[HSE06 on r2SCAN geometries] amorphous InGaZnO_x (In/Ga/Zn molar ratio 2/2/1), O atom (bonded to 1 In, 1 Ga and 2 Zn; 3.77 Å from the defect) at interstitial H (charge +1; as a hydroxyl; nearest metals Zn at 2.4 Å, Zn at 2.6 Å, In at 2.7 Å, In at 2.7 Å and In at 2.8 Å) (remark: such values missed their lab check; a learned potential made the glass): ¹⁷O quadrupolar coupling constant C_Q = 2.65 MHz
[LAK on r2SCAN geometries] amorphous In-Ga-Zn oxide (In:Ga:Zn = 1:4:1), O atom (bonded to 2 In and 2 Ga; 2.92 Å from the defect) at interstitial H (charge -1; as a hydroxyl; nearest metals Ga at 2.6 Å, In at 2.7 Å, In at 2.8 Å, In at 2.9 Å and Zn at 2.9 Å) (remark: such values missed their lab check; a learned potential made the glass; metals trap two of the electrons, and in HSE06 such forms are almost never as stable as charge +1; includes a lasting rearrangement of the glass): ¹⁷O quadrupolar coupling constant C_Q = -3.32 MHz
[r2SCAN] amorphous InGaZnO_x (In/Ga/Zn molar ratio 3/1/2), O atom (bonded to 2 In and 1 Ga; to 3 In and 1 Ga without the defect; 3.64 Å from the defect) at an O vacancy (charge 0; the missing O was bonded to 3 In; nearest metals In at 1.3 Å, In at 1.9 Å, In at 2.6 Å, In at 3.6 Å and Zn at 3.8 Å) (remark: such values missed their lab check; a learned potential made the glass): ¹⁷O quadrupolar coupling constant C_Q = 3.63 MHz, electric field gradient asymmetry parameter = 0.31
[LAK on r2SCAN geometries] amorphous InGaZnO4 (cooled at 3 K/ps), O atom (bonded to 1 Ga and 2 Zn; 3.32 Å from the defect) at an O vacancy (charge 0; the missing O was bonded to 2 In and 1 Ga; nearest metals Ga at 1.5 Å, In at 1.8 Å, In at 2.4 Å, Zn at 3.2 Å and Zn at 3.2 Å) (remark: such values missed their lab check; a learned potential made the glass): ¹⁷O quadrupolar coupling constant C_Q = 3.41 MHz
[r2SCAN with semicore states] amorphous In-Zn-O with In:Zn = 1:1, O atom (bonded to 2 In and 2 Zn at 2.07 to 2.18 Å), pristine, quenched model 4 (remark: such values missed their lab check; a learned potential made the glass): ¹⁷O quadrupolar coupling constant C_Q = -3.44 MHz
[HSE06 on r2SCAN geometries] amorphous In-Zn-O with In:Zn = 5:1, O atom (bonded to 3 In and 1 Zn; 2.96 Å from the defect) at interstitial H (charge -1; as H on metal; nearest metals In at 1.9 Å, In at 2.0 Å, In at 2.7 Å, In at 2.9 Å and In at 3.4 Å) (remark: such values missed their lab check; a learned potential made the glass; usually not the lowest form at this charge; includes a lasting rearrangement of the glass): ¹⁷O quadrupolar coupling constant C_Q = -2.37 MHz
[r2SCAN] amorphous InGaZnO_x (In/Ga/Zn molar ratio 10/1/1), O atom (bonded to 4 In at 2.21 to 2.30 Å), pristine, quenched model 4 (remark: such values missed their lab check; a learned potential made the glass; the sign means little, as η is near 1): ¹⁷O quadrupolar coupling constant C_Q = 1.41 MHz, electric field gradient asymmetry parameter = 0.92
[HSE06 on r2SCAN geometries] amorphous InGaZnO_x (In/Ga/Zn molar ratio 3/2/1), O atom (bonded to 3 In at 2.10 to 2.14 Å), pristine, quenched model 1 (remark: such values missed their lab check; a learned potential made the glass): ¹⁷O quadrupolar coupling constant C_Q = 5.61 MHz
[HSE06 on r2SCAN geometries] amorphous Ga-Zn-O with Ga:Zn = 2:1, O atom (bonded to 2 Ga and 1 Zn; 3.05 Å from the defect) at an O vacancy holding two H (charge +2; as one H on metal and a hydroxyl; the missing O was bonded to 3 Ga; nearest metals Ga at 1.6 Å, Ga at 2.0 Å, Ga at 2.3 Å, Zn at 3.1 Å and Ga at 3.2 Å) (remark: such values missed their lab check; a learned potential made the glass): ¹⁷O quadrupolar coupling constant C_Q = 4.84 MHz
[HSE06 on r2SCAN geometries] amorphous InGaZnO_x (In/Ga/Zn molar ratio 1/3/2), O atom (bonded to 2 In and 1 Ga; 3.03 Å from the defect) at an O vacancy (charge 0; the missing O was bonded to 2 In, 1 Ga and 1 Zn; nearest metals In at 1.4 Å, Ga at 1.6 Å, In at 2.5 Å, Zn at 2.6 Å and Ga at 3.7 Å) (remark: such values missed their lab check; a learned potential made the glass): ¹⁷O quadrupolar coupling constant C_Q = 4.46 MHz
[r2SCAN] amorphous InGaZnO_x (In/Ga/Zn molar ratio 5/1/6), O atom (bonded to 1 In and 3 Zn; to 1 In and 2 Zn without the defect; 3.92 Å from the defect) at interstitial H (charge -1; as a hydroxyl; nearest metals In at 2.5 Å, In at 2.6 Å, Zn at 2.6 Å, Zn at 2.7 Å and In at 2.9 Å) (remark: such values missed their lab check; a learned potential made the glass; it may ionize in a larger cell; metals trap two of the electrons, and in HSE06 such forms are almost never as stable as charge +1; includes a lasting rearrangement of the glass): ¹⁷O quadrupolar coupling constant C_Q = -2.85 MHz, electric field gradient asymmetry parameter = 0.60
[LAK on r2SCAN geometries] amorphous InGaZnO_x (In/Ga/Zn molar ratio 1/2/1), O atom (bonded to 2 Ga and 1 Zn; 3.24 Å from the defect) at interstitial H (charge -1; as a hydroxyl; nearest metals Ga at 2.4 Å, In at 2.5 Å, Ga at 3.0 Å, In at 3.3 Å and Ga at 3.3 Å) (remark: such values missed their lab check; a learned potential made the glass; metals trap two of the electrons, and in HSE06 such forms are almost never as stable as charge +1; includes a lasting rearrangement of the glass): ¹⁷O quadrupolar coupling constant C_Q = 4.90 MHz
[HSE06 on r2SCAN geometries] amorphous In-Zn-O with In:Zn = 1:3, O atom (bonded to 1 In and 4 Zn at 1.99 to 2.31 Å), pristine, quenched model 3 (remark: such values missed their lab check; a learned potential made the glass): ¹⁷O quadrupolar coupling constant C_Q = -1.25 MHz
[HSE06 on r2SCAN geometries] amorphous InGaZnO_x (In/Ga/Zn molar ratio 2/1/1), O atom (bonded to 1 In, 1 Ga and 1 Zn; to 2 In, 1 Ga and 1 Zn without the defect; 2.73 Å from the defect) at an O vacancy holding one H (charge +1; as H on metal; the missing O was bonded to 2 In and 1 Ga; nearest metals In at 2.1 Å, In at 2.4 Å, Zn at 2.6 Å, Ga at 2.7 Å and Zn at 3.1 Å) (remark: such values missed their lab check; a learned potential made the glass): ¹⁷O quadrupolar coupling constant C_Q = -3.93 MHz
[r2SCAN with semicore states] amorphous InGaZnO_x (In/Ga/Zn molar ratio 4/1/1), O atom (bonded to 3 In and 1 Ga at 1.93 to 2.30 Å), pristine, quenched model 1 (remark: such values missed their lab check; a learned potential made the glass; the sign means little, as η is near 1): ¹⁷O quadrupolar coupling constant C_Q = 1.62 MHz
[r2SCAN] amorphous InGaZnO_x (In/Ga/Zn molar ratio 3/1/1), O atom (bonded to 3 In and 1 Ga; 3.15 Å from the defect) at an O vacancy (charge +2; the missing O was bonded to 2 In and 1 Ga; nearest metals Ga at 1.9 Å, In at 2.2 Å, In at 2.2 Å, In at 3.4 Å and In at 3.8 Å) (remark: such values missed their lab check; a learned potential made the glass; includes a lasting rearrangement of the glass): ¹⁷O quadrupolar coupling constant C_Q = -3.73 MHz, electric field gradient asymmetry parameter = 0.57
[LAK on r2SCAN geometries] amorphous In-Ga oxide (In:Ga = 1:2), O atom (bonded to 3 Ga; 3.72 Å from the defect) at an O vacancy holding two H (charge 0; as two H on metals; the missing O was bonded to 1 In and 2 Ga; nearest metals Ga at 1.9 Å, In at 2.4 Å, In at 3.1 Å, Ga at 3.3 Å and Ga at 3.4 Å) (remark: such values missed their lab check; a learned potential made the glass; includes a lasting rearrangement of the glass): ¹⁷O quadrupolar coupling constant C_Q = 4.13 MHz
[r2SCAN] Ga₂O₃ in the amorphous phase, O atom (bonded to 3 Ga at 1.91 to 1.95 Å), pristine, quenched model 3 (remark: such values missed their lab check; a learned potential made the glass; the sign means little, as η is near 1): ¹⁷O quadrupolar coupling constant C_Q = 4.08 MHz, electric field gradient asymmetry parameter = 0.93
[r2SCAN] amorphous In-Ga-O with In:Ga = 1:5, O atom (bonded to 1 In and 2 Ga; 3.16 Å from the defect) at an O vacancy (charge 0; the missing O was bonded to 2 In and 2 Ga; nearest metals In at 2.0 Å, In at 2.0 Å, Ga at 2.1 Å, Ga at 2.5 Å and Ga at 3.1 Å) (remark: such values missed their lab check; a learned potential made the glass): ¹⁷O quadrupolar coupling constant C_Q = 5.79 MHz, electric field gradient asymmetry parameter = 0.55
[HSE06 on r2SCAN geometries] amorphous InGaZnO_x (In/Ga/Zn molar ratio 1/3/6), O atom (bonded to 2 Ga and 1 Zn; 3.92 Å from the defect) at interstitial H (charge +1; as a hydroxyl; nearest metals Zn at 2.4 Å, Ga at 2.4 Å, Ga at 2.5 Å, Ga at 2.5 Å and Zn at 2.6 Å) (remark: such values missed their lab check; a learned potential made the glass; includes a lasting rearrangement of the glass): ¹⁷O quadrupolar coupling constant C_Q = 5.30 MHz
[LAK on r2SCAN geometries] amorphous InGaZnO_x (In/Ga/Zn molar ratio 4/2/3), O atom (bonded to 3 In and 1 Zn; 3.16 Å from the defect) at an O vacancy holding one H (charge +1; as H on metal; the missing O was bonded to 3 In; nearest metals In at 2.0 Å, In at 2.2 Å, In at 2.2 Å, Ga at 3.0 Å and Zn at 3.1 Å) (remark: such values missed their lab check; a learned potential made the glass): ¹⁷O quadrupolar coupling constant C_Q = -3.71 MHz
[r2SCAN] In₂O₃ in the amorphous phase, O atom (bonded to 4 In; 3.86 Å from the defect) at an O vacancy holding two H (charge 0; as two H on metals; the missing O was bonded to 4 In; nearest metals In at 1.8 Å, In at 2.4 Å, In at 2.5 Å, In at 3.1 Å and In at 3.7 Å) (remark: such values missed their lab check; a learned potential made the glass): ¹⁷O quadrupolar coupling constant C_Q = -1.28 MHz, electric field gradient asymmetry parameter = 0.68